Computed values

[r2SCAN+U] h-YbMnO₃: effective density of valence states at 300 K = 6.7e+20 per cm³, distance to the next valence band of its spin = 0.00 eV, distance to the valence top of the other spin = 0.02 eV
[r2SCAN+U+rVV10] Mo₂OCl₈ in C2/m: effective density of valence states at 300 K = 5.6e+19 per cm³, distance to the next valence band of its spin = 0.38 eV, distance to the valence top of the other spin = 0.96 eV
[r2SCAN+rVV10] K2TlSbCl6 in R3: field gradient Vzz (Tl) = 2.15 ×10²¹ V/m², field gradient's asymmetry (Tl) = 0.00, field gradient Vzz (Sb) = -1.79 ×10²¹ V/m², field gradient's asymmetry (Sb) = 0.00, quadrupole coupling size (Sb) = 23.5 MHz, highest NQR line (Sb) = 7.06 MHz
[r2SCAN meta-GGA] Y₂PdSi₃ in P6/mmm: permittivity at 633 nm (ε1) = 7.2, permittivity at 633 nm (ε2) = 24
[r2SCAN meta-GGA] Hf₅PdZn₄ in P4/mmm: states at the Fermi level = 0.43 per eV per atom
[r2SCAN+rVV10] PbGa₂HfCl₈ in P2/m: energy above hull = 99 meV/atom, cohesive energy = 3.68 eV/atom, density = 3.79 g/cm³, formation energy with spin-orbit coupling = -1.458 eV/atom
[r2SCAN meta-GGA] ZrRhCu in Imm2: volume = 15.8 Å³/atom
[r2SCAN meta-GGA] high-temperature BaGeO₃: mean electron effective mass = 0.44 m_e
[r2SCAN+rVV10] Cs₂Ag₂US₄ in C2/m: nearest neighbours (Ag–S) = 2.52 Å, nearest neighbours (U–S) = 2.72 Å, nearest neighbours (Cs–S) = 3.51 Å
[HSE06 hybrid DFT] BaAl₂Te₄ in Cccm: theoretical least direct gap = 2.40 eV, theoretical band gap with spin-orbit coupling = 2.03 eV, theoretical least direct gap with spin-orbit coupling = 2.31 eV
[r2SCAN meta-GGA] ScTi2Zn6 in P6/mmm: field gradient Vzz (Sc) = -3.08 ×10²¹ V/m², field gradient's asymmetry (Sc) = 0.00, quadrupole coupling size (Sc) = 16.4 MHz, highest NQR line (Sc) = 3.51 MHz, field gradient Vzz (Ti) = -5.48 ×10²¹ V/m², field gradient's asymmetry (Ti) = 0.00
[r2SCAN meta-GGA] orthorhombic LaP₅O₁₄: mean Bader charge (La) = 2.43 e, mean Bader charge (P) = 3.88 e, mean Bader charge (O) = -1.56 e
[r2SCAN meta-GGA] Ca2IrO4 in P-62m: sizes of spin moments (with spin-orbit coupling, Ir) = 0.40 μB, net spin moment (with spin-orbit coupling) = 0.30 μB per formula unit
[r2SCAN+U+rVV10] Na₂Ni(C₅O₅)₂·6H₂O in P1̄: elastic constant (C44) = 18.7 GPa, elastic constant (C55) = 7.0 GPa, elastic constant (C66) = 5.8 GPa, elastic constant (C14) = 2.3 GPa, elastic constant (C15) = 1.1 GPa, elastic constant (C16) = 1.4 GPa
[r2SCAN meta-GGA] KSO₃Cl in Pnma: electron mass (along c) = 1.6 m_e, electron mass (along a) = 2.1 m_e, electron mass (along b) = 2.3 m_e
[r2SCAN+U] Na₂Co₃O₆ in C2/m: net magnetic moment = 0.00 μB/atom
[r2SCAN+rVV10] Cs₃Er₂PuS₆ in C2/m (remark: 4f levels left out): energy above hull = 4 meV/atom, density = 5.64 g/cm³, net moment without 4f moments = 5 μB per formula unit
[r2SCAN meta-GGA] Mg₂AlB₆ in Pbam: colour CIELAB (L*) = 81, colour CIELAB (a*) = -8, colour CIELAB (b*) = 27, colour CIELAB (C*) = 29
[r2SCAN meta-GGA] PdPt₆Sn in P4/mmm: absorption of a small sphere in water (400 to 700 nm) = 15 μm²/μm³, absorption of a small sphere in water (700 to 1350 nm) = 4.2 μm²/μm³
[r2SCAN+rVV10] Rb₂Pt₃CmS₆ in Fmmm: sizes of spin moments (with spin-orbit coupling, Cm) = 6.45 μB, net spin moment (with spin-orbit coupling) = 5.96 μB per formula unit
[r2SCAN+U shifted to the HSE06 gap] Li₄Ni₅O₁₀ in P1̄: refractive index at long wavelengths = 2.50, electronic permittivity = 6.27, refractive index at 589 nm = 2.82, birefringence at long wavelengths = 0.375, birefringence at 589 nm = 0.458, onset of direct absorption at 1 per μm = 2.23 eV
[r2SCAN meta-GGA] Sc₂CoAl₈ in P4/mmm: mean interband ε2 from 800 to 2500 nm = 27
[HSE06 hybrid DFT] BaPr2Sc2O7 in P42/mnm (remark: 4f levels left out): theoretical band gap = 5.18 eV
[r2SCAN+rVV10] Sc₃Te₄ in C2/m: shear modulus = 30.1 GPa, Young's modulus = 75.2 GPa, Poisson ratio = 0.25, density = 5.37 g/cm³, hydrostatic bulk modulus = 49.7 GPa, universal anisotropy index = 0.27
[r2SCAN+U] FeF₃ in Fd3̄m: mean Bader charge (Fe) = 2.18 e, mean Bader charge (F) = -0.73 e
[HSE06 hybrid DFT] Pb₂NiPuO₈ in Cmmm: sizes of the largest moments within atomic spheres (Pu) = 2.14 μB, sizes of the largest moments within atomic spheres (Ni) = 1.73 μB, sizes of the largest moments within atomic spheres (O) = 0.16 μB
[r2SCAN meta-GGA] ordered TaW₂.₅Mo₀.₅ in Pbam: field gradient Vzz (Ta) = 3.50 ×10²¹ V/m², field gradient's asymmetry (Ta) = 0.71, quadrupole coupling size (Ta) = 268 MHz, highest NQR line (Ta) = 54.5 MHz, field gradient Vzz (Mo) = 1.86 ×10²¹ V/m², field gradient's asymmetry (Mo) = 0.72
[r2SCAN+rVV10] Ba2MgIn2Sb4 in C2/m: elastic constant (C11) = 54.5 GPa, elastic constant (C12) = 30.4 GPa, elastic constant (C13) = 20.2 GPa, elastic constant (C22) = 62.5 GPa, elastic constant (C23) = 34.6 GPa, elastic constant (C33) = 52.4 GPa
[GW (G0W0@r2SCAN)] YF₃ in P3̄c1: theoretical least direct gap = 12.07 eV, quasiparticle weight at valence top = 0.80, quasiparticle weight at conduction bottom = 0.86, theoretical band gap with spin-orbit coupling = 12.06 eV, theoretical least direct gap with spin-orbit coupling = 12.06 eV
[r2SCAN meta-GGA] Ir₄Zn₂InSn in P4/mmm: shear modulus = 83.0 GPa, Young's modulus = 221 GPa, Poisson ratio = 0.33, density = 15.5 g/cm³, hydrostatic bulk modulus = 218 GPa, universal anisotropy index = 0.28
[r2SCAN+U] ZnVO₃ in P1̄: mean Bader basin volume (Zn) = 10.5 Å³, mean Bader basin volume (V) = 7.8 Å³, mean Bader basin volume (O) = 16.2 Å³
[r2SCAN+rVV10] Ba₁₂Pd₅Cu in C2/m: mean Bader basin volume (Ba) = 46.7 Å³, mean Bader basin volume (Pd) = 42.7 Å³, mean Bader basin volume (Cu) = 41.4 Å³